## potassium hexafluorostannate (K2SnF6) [P-3m1, trigonal]
G0W0 from r2SCAN (with r2SCAN's spin-orbit coupling added) results
calculated spin-orbit-corrected G0W0 minimum direct gap: 10.41 eV
calculated energy of the minimum direct gap above Eg in G₀W₀ with SO coupling: 0.00 eV